F_O-Va_O in bixbyite yttria (charge 0, spin 1/2, about C1 symmetry, nucleus: Y with 5 O at 2.27 to 2.32 Å, 4.05 Å from the atom with the most spin) was studied in HSE, where its net spin on the atom (in its Voronoi cell) equals 0.099 electrons, its net s spin on the atom (in its PAW sphere) equals 0.009 electrons, its net p spin on the atom (in its PAW sphere) equals 0.016 electrons and its net d spin on the atom (in its PAW sphere) equals 0.034 electrons.
Within r²SCAN on HSE06 geometries, F_O-W_Hf in HZO (Pc) (polar orthorhombic phase, Hf and Zr in alternate (001) planes, charge -1, spin 1, on the O site with 2 Hf and 1 Zr at a mean 2.11 Å, about C1 symmetry, nucleus: O with 2 Zr at 1.99 to 2.10 Å and 1 W at 2.06 Å, 2.06 Å from the atom with the most spin) (remark: in a test radical the isotropic part was over 25% off the all-electron value) is found to have an isotropic ¹⁷O hyperfine coupling a of -5.49 MHz and an axial ¹⁷O hyperfine coupling b (A∥ = a + 2b) of -3.10 MHz.
Within ωB97M-V//r²SCAN+rVV10, the reaction O-H* + O-AlMe(OiPr)* → (O)2Al(OiPr)* + CH4 (later ligand exchange; following O-H* + AlMe2(OiPr) → O-AlMe(OiPr)* + CH4; the grafted Al is bonded to one O and one OH of the surface) on amorphous Ta2O5 with 4.7 OH per nm² (1.27 nm² cell) (remark: not checked against measurements; may be largely strain; one patch of a glass that a learned potential made) is found to have a reaction energy (to the separated products) of -0.32 eV, a reaction energy (to the adsorbed products, before desorption) of -0.52 eV and a desorption energy of the gaseous product of 0.20 eV.
Within r²SCAN, Mg_Si-Cᵢ in 4H-silicon carbide (at the k site of the Si sublattice, magnetization 0 μB (charge state +2) and 1 μB (charge state +1), metastable geometry in charge state +1) (remark: the same atoms are lower as another defect; this method missed its lab check) is found to have a transition level above valence band (+2/+1) of 0.61 eV and a transition level below conduction band (+2/+1) of 2.00 eV.
The reaction Nb-O + HF → Nb-F + H-O of one molecule with one Nb-O bond in amorphous phase of Nb₂O₅ (attack at the Nb of one NbO5 unit, 1.83 Å bond taken as typical, leaving O shared by 2 Nb with a bridging angle of 136°) was studied in transition-state theory on r²SCAN+rVV10 (remark: not checked against measurements; a learned potential made the glass; other bonds change too; may be several orders of magnitude too high; the search is unsure in glasses with a metal; the attacked bond doesn't fully break; a higher saddle may lie on the way; no tunnelling or back reaction), where its log10 of the rate constant in s⁻¹ (once the molecule is beside the bond, 25 °C) equals -2.0 and its log10 of the rate per bond in s⁻¹ (in equilibrium with the gas at 1 bar, 25 °C) equals -2.0.
A surface O atom (bonded to Si, and to Ta of the adsorbate; 0.1 Å above the adsorbate-free surface's top heavy atom) beside the adsorbed product of the step O-Ta(NMe2)4* + H → O-Ta(NMe2)3(NMeCH2)* + H2 (earlier: Ta(NMe2)5 binds at O-H and loses NMe2 as HNMe2) on silanol-terminated SiO₂ (α-cristobalite, (101) face) with 4.9 single ≡Si–OH sites per nm² (surface coverage 0.61 nm⁻²) was studied in r²SCAN on r²SCAN+rVV10 geometries (remark: the product may have lower forms), where its Bader charge of O (ground state) equals -1.47 e and its Bader charge of O (with the core hole, counting its charge) equals -0.86 e.
Within binary-encounter-Bethe (BEB) theory on G0W0 levels//ωB97X-D3(BJ), gaseous MnH(CO)5 (name: pentacarbonylhydridomanganese) (remark: not checked against measurements) is found to have a peak total electron-impact ionization cross section of 19.0 Å² and an electron energy at the peak of the ionization cross section of 96 eV.
Within PBE0-D3(BJ)//ωB97X-D3(BJ), the gas-phase dissociation MgCp(tBu) → MgCp + tBu (remark: not checked against measurements) is found to have a bond dissociation energy at 0 K of 1.89 eV.
Os diffusion by exchange with a vacancy in titanium disilicide (Cmcm) (on the Ti site, paired with a V_Ti, axes a < c < b) was studied in RPBE on r²SCAN geometries (remark: not checked against measurements), where its solute-vacancy binding energy (positive if they attract) equals 0.16 eV.
Within r²SCAN, an O atom (bonded to 3 Ga and 1 Zn; to 2 Ga and 1 Zn without the defect; 2.38 Å from the defect) at interstitial H (charge -1; as H on metal; nearest metals Ga at 1.6 Å, Zn at 2.1 Å, In at 2.8 Å, Zn at 3.0 Å and Zn at 3.2 Å) in a-InGaZnO (In:Ga:Zn = 1:2:1) (remark: such values missed their lab check; a learned potential made the glass; usually not the lowest form at this charge) is found to have a quadrupole coupling C_Q of ¹⁷O of 2.25 MHz and a field-gradient asymmetry η of 0.86.
Within r²SCAN ΔSCF on HSE06 geometries, a Zn atom (bonded to 3 O at 1.92 to 2.22 Å and 1 Ga at 2.45 Å; 1.6 Å from the defect's centre; 0.7 Å into the amorphous InGaZnO4 from the interface) at an O vacancy (charge 0; 0.2 Å into the amorphous InGaZnO4 from the interface) in a stack of amorphous InGaZnO₄ capped with amorphous Al₂O₃ (remark: atoms' shifts narrowly missed their lab check; one small model of the interface) is found to have a core-level Zn 2p binding-energy shift (relative to the same atom without the defect) of 0.01 eV.
Mn diffusion along the coincidence-site-lattice interface between Rh(111) and Al-terminated α-Al₂O₃(0001) (commensurate 3:1 interface supercell, rotated 30°, Al₂O₃ strained -2.2%/-2.2%) was studied in RPBE (remark: the same calculation in r2SCAN missed its lab check; an idealized interface; the cell's two interfaces act on each other across the thin layer), where its migration barrier of the pair of substitutional Mn and a vacancy on Rh sites (along [-101]) equals 1.49 eV, its migration barrier of the pair of substitutional Mn and a vacancy on Rh sites (along [1-21]) equals 1.49 eV, its migration barrier of the Mn interstitial or interstitialcy (along [-101]) equals 1.34 eV and its migration barrier of the Mn interstitial or interstitialcy (along [1-21]) equals 1.34 eV.
Ag_Mg in MgZnO₂ (Pmc2₁) (atomically ordered alloy) was studied in HSE, where its highest stable charge equals 1 e and its lowest stable charge equals -1 e.
Within HSE06 ΔSCF, an N atom (bonded to 2 Si at 1.73 to 1.79 Å and 1 Sb at 2.07 Å; bonded to the added Sb; 5.0 Å into the amorphous Si3N4 from the other interface) at a Si dangling bond (backed by three N) with Sb in place of the Si (charge +1; spin moment 1 μB; 6.7 Å into the amorphous Si3N4 from the interface) in a stack of Si₃N₄ capped with SiO₂ (remark: atoms' shifts narrowly missed their lab check; one small model of the interface; the mean of any spin-split line) is found to have a core-level N 1s binding-energy shift (relative to the same atom without the defect) of 0.28 eV.
Bi_Si-Nᵢ in silicon-I (spin magnetic moments of 1 and 0 μB in charge states +1 and 0, respectively) was studied in HSE (remark: from an extrapolated curve; such barriers missed their lab check, and real ones can be far lower), where its classical capture barrier from the configuration-coordinate curves (hole capture at charge 0) equals 0.00 eV.
Within RPBE on r²SCAN geometries, Mn diffusion by exchange with a vacancy in Nb₄N₃ (I4/mmm) (substituting for Nb, as a complex with a vacant Nb site) (remark: not checked against measurements) is found to have a solute-vacancy binding energy (positive if they attract) of 0.02 eV.
surface IrCl(CO)₃ splitting into IrCl(CO)₂ and CO, all adsorbed, on Al/Ir-terminated IrAl(110) precovered with 5.9 CH₃ per nm² (in-plane cell area 1.02 nm²) was studied in r²SCAN+rVV10//rev-vdW-DF2 (remark: the same calculation in rev-vdW-DF2 missed its lab check on clean surfaces' barriers), where its activation barrier from the adsorbed reactant equals 0.32 eV, its energy of the transition state relative to the gas-phase reactant equals -2.90 eV and its energy of the transition state less that on the clean surface, both relative to the gas equals 0.44 eV.
Within r²SCAN ΔSCF on r²SCAN+rVV10 geometries, an O atom (in a molecule with no bond to the surface; bonded to H and C; accepting an H bond from N, donating an H bond to N) of intact adsorbed MeOH on amorphous Si₃N₄ with NH₂ and NH surface densities of 4.3 and 4.3 nm⁻², respectively (surface coverage 0.86 nm⁻²) (remark: its lab check passed, but had no case like this; one small patch, and a learned potential made the glass; the surface is metastable, as it has a lower form) is found to have a core-level O 1s binding energy (from the vacuum level of the adsorbate-free surface, calibrated to one measured line) of 536.50 eV.
Within r²SCAN, Hf_In-Fᵢ in IGZO (P2/m) (ordered cation arrangement, at the In site with 6 O nearest neighbours, mean distance 2.19 Å, net magnetization 0 μB in charge state +2 and 1 μB in charge state +1) (remark: the same atoms are lower as another defect; a lower electronic state was found; one charge would lose its carrier to a band; such values missed their lab check) is found to have a relaxation energy (charge +2, from the geometry of charge +1) of 0.44 eV.
A C atom (in C4H10Ga; bonded to 3 H and C; 3.0 Å above the adsorbate-free surface's top heavy atom) of reacted GaEt3 (split into C4H10Ga (on O) and C2H5 (on Ga)) on adsorbate-free β-Ga₂O₃(010) (surface coverage 0.73 nm⁻²) was studied in r²SCAN+rVV10 (remark: the surface is metastable, as it has a lower form; other products may be lower), where its bond length C-H equals 1.09 Å and its bond length C-C equals 1.53 Å.
iridium incorporated at one Al lattice site 4.0 Å beneath the Al₃Ta(110) surface (Al-terminated) was studied in r²SCAN+rVV10 on rescaled rev-vdW-DF2 geometries (remark: the same calculation in rev-vdW-DF2 missed its lab check on pure metals), where its substitution energy (Ir taken from solid Ir, Al returned to solid Al) equals 0.65 eV.
S_C-Cᵢ in cubic diamond (carbon) (charge +1, spin 1/2, about C1 symmetry, nucleus: C with 3 C at 1.33 to 1.44 Å, part of the defect and with the most spin) was studied in r²SCAN on HSE06 geometries, where its net spin on the atom (in its Voronoi cell) equals 0.660 electrons.
Within RPBE//r²SCAN+rVV10, the ligand transfer F* + TiCl4 → Cl* + TiFCl3, which hands Cl to the added Zr atom (originally bonded to 6 F) on β-ZrF₄(100) bearing one additional ZrF₄ unit (surface area of 1.54 nm² per cell) (remark: r2SCAN+rVV10 missed its lab check on barriers; a higher saddle may lie on the way; a lower path may exist; the saddle may be that of another motion) is found to have an activation barrier (from the start of the path) of 0.25 eV, a transition-state energy (relative to the separated reactants) of 1.07 eV and a reverse barrier (from the adsorbed products) of 0.60 eV.
Within RPBE//r²SCAN+rVV10, the removal of one surface atom as ZrBr4(g) on initially bare ZrN(100), after adsorbing 4.8 Br per nm² (0.84 nm² cell) (remark: not checked against measurements; an upper bound) is found to have a removal energy (at the easiest site found, with any ligands taken from the surface) of 4.26 eV.
Within r²SCAN, Al on Ge's site next to N on O's site in α-quartz GeO2 (P3121) (in its lowest form at each charge) (remark: the supercell may bias an open shell's anisotropy; depends on the cell's size; not checked against measurements) is found to have a lowest principal value of the elastic dipole (positive if it expands the crystal) (charge +1, Fermi level at the valence band top) of -14.1 eV, a middle principal value of the elastic dipole (positive if it expands the crystal) (charge +1, Fermi level at the valence band top) of 4.0 eV and a highest principal value of the elastic dipole (positive if it expands the crystal) (charge +1, Fermi level at the valence band top) of 5.9 eV.
Within r²SCAN with HSE06 band edges, Pt_C in silicon carbodiimide nitride (Aea2) (remark: spin-orbit coupling matters here, and is left out; less sure for a partly filled d or f shell; an unsure finite-size correction; the carriers may be the host's own; a charge may not be stable; the host's gap may be too narrow) is found to have a transition level above valence band (-2/-3) of 4.91 eV, a transition level below conduction band (-2/-3) of 0.86 eV, a transition level above valence band (-3/-4) of 5.40 eV and a transition level below conduction band (-3/-4) of 0.37 eV.
the gas-phase oxidative addition Ru(CH2CHCH2)2 + H2O → RuH(CH2CHCH2)2(OH) was studied in ωB97M-V//ωB97X-D3(BJ) (remark: this method missed its lab check on activation energies), where its activation enthalpy at 298 K (from separated reactants, singlet path) equals 36.2 kJ/mol.
Within PBEsol (partly with r²SCAN force constants) + T-matrix and Boltzmann transport, Ga_Zn in zincblende zinc(II) selenide (F4̄3m) (q = +1, no scattering by free electrons or holes) (remark: the same calculation in r2SCAN missed its lab check on dopants that give free carriers; the defect's scattering is probably a little low) is found to have a lattice thermal conductivity at 300 K (1e17 defects/cm³) of 18.2 W/(m K), a lattice thermal conductivity at 300 K (1e18 defects/cm³) of 18.1 W/(m K), a lattice thermal conductivity at 300 K (1e19 defects/cm³) of 18.1 W/(m K), a lattice thermal conductivity at 300 K (1e20 defects/cm³) of 17.2 W/(m K) and a lattice thermal conductivity at 300 K (1e21 defects/cm³) of 13.4 W/(m K).
The reaction Zr-O + NH3 → Zr-NH2 + H-O of one molecule with one Zr-O bond in amorphous phase of Zr₂Al₂O₇ (d(Zr–O) = 2.03 Å, site selected for a low-lying TS and product, Zr attacked (7 O neighbours), O leaving (1 Al + 2 Zr, at 104° and 129° to the bond)) was studied in r²SCAN+rVV10 (remark: a learned potential made the glass; other bonds change too), where its zero-point correction to the energy of the molecule beside the bond before it reacts (relative to the free gas and the empty glass) equals 0.18 eV.
Within LC-ωPBE-D3(BJ)/SMD//B3LYP-D4, aqueous-phase scission of the zirconium–oxygen bond in ZrF₃-OZr(OH)₃ (a molecular model for ZrO₂) by H₂O₂ (whose oxygen–oxygen bond stays intact) (3 additional explicit water molecules, 1 M etchant, pathway in which the metal first binds the incoming group) (remark: this method missed its lab check; includes the metal's uptake of water; the metal may hold too few waters; forms with a further bridge, which can be much lower, were left out) is found to have a Gibbs energy of the fourth transition state relative to the separated reactants (Zr-O breaks, 25 °C) of -60.3 kJ/mol.
Mg on Al's site next to Si on Al's site in alpha-Al2O3 (R-3c) (charge 0, atom: Mg with 6 O at 1.93 to 2.11 Å, part of the defect) was studied in r²SCAN ΔSCF (remark: such values missed their lab check, which had only other elements; the frozen core may make Mg's shifts 10 to 20% too large), where its core-level Mg 2p binding-energy shift (relative to Mg on Al's site at charge -1) equals 0.55 eV, its initial-state part of the Mg 2p shift (relative to Mg on Al's site at charge -1) equals 0.55 eV and its final-state (screening) part of the Mg 2p shift (relative to Mg on Al's site at charge -1) equals 0.00 eV.
Within r²SCAN, a free-standing (100) nanofilm (thickness 5.01 nm) of iridium (Fm3̄m) (26-layer slab at 300 K, current in the [011] direction, from site projections within atomic spheres) is found to have a share of the ballistic conductance (layer 7 from the top) of 3.9 %, a share of the ballistic conductance (layer 8 from the top) of 3.9 %, a share of the ballistic conductance (layer 9 from the top) of 3.8 %, a share of the ballistic conductance (layer 10 from the top) of 3.8 %, a share of the ballistic conductance (layer 11 from the top) of 3.9 % and a share of the ballistic conductance (layer 12 from the top) of 3.9 %.